Calculated properties

We ran RPBE ΔSCF on r2SCAN+rVV10 geometries on a C atom (bonded to O and Co, and to 3 Mo of the surface; one of 4 alike) of intact adsorbed dicobalt hexacarbonyl tert-butylacetylene on bare Mo(110) (coverage 0.65 per nm²) (remark: its lab check passed, but had no case like this; partly dissociated, with a bond stretched by over 18%) and found that its binding energy of the C 1s photoemission line (zero at the Fermi level, calibrated using one measured line) is 284.66 eV.
When an intermediate of the gas-phase ligand exchange Co(acac)2 + SiCl4 → Co(acac)Cl + SiCl3OC(CH3)(CHC(CH3)(O)) (quartet, with both the old and the new bonds; acac: acetylacetonate) is calculated with PW6B95-D3(BJ)//ωB97X-D3(BJ) (remark: not checked against measurements), the enthalpy at 298 K with respect to the infinitely separated reactants is 1.6 kJ/mol.
We ran RPBE//rev-vdW-DF2 on the reaction 3 Al(CH3CH(CH2)CH3)3(g) + Ni(CH2CHCH2)Cp(g) → NiAl(s) + Al(CH3CH(CH2)CH3)2Cp(g) + Al(CH3CH(CH2)CH3)2(CH2CHCH2)(g) + 5 CH3C(CH2)CH3(g) + 5/2 H2(g) (remark: this method missed its lab check, putting depositions too far uphill) and found that its electronic reaction energy ΔE_r is 0.51 eV, its Gibbs reaction energy at 200 °C, all gases at 1 bar each is -4.07 eV, its Gibbs reaction energy at 300 °C, all gases at 1 bar each is -4.88 eV and its Gibbs reaction energy at 400 °C, all gases at 1 bar each is -5.70 eV.
When the IrAl/Zn0.67Mg0.33O/IrAl stack in short circuit ((0001)-oriented wurtzite film, Al-terminated (001) electrodes) (8 cation planes thick, ordered alloy with zigzag chains of the rarer cation, CsCl-type IrAl strained to fit the film, single domain, at the interface that the polarization points away from) is calculated with r2SCAN+rVV10 (remark: not checked against measurements; the electrode is strained by up to 6.2%; an interface reacted), the film–electrode spacing, measured from the outermost cations to the first electrode plane is 2.45 Å, the rumpling of the electrode's first atomic plane is 0.05 Å, the Bader charge summed over the near half of the electrode, per interface area is 7.55 e/nm², the mean O Bader charge (outermost O sites of the film) is -1.54 e and the max. height of film O above the film's terminating cation layer is 0.70 Å.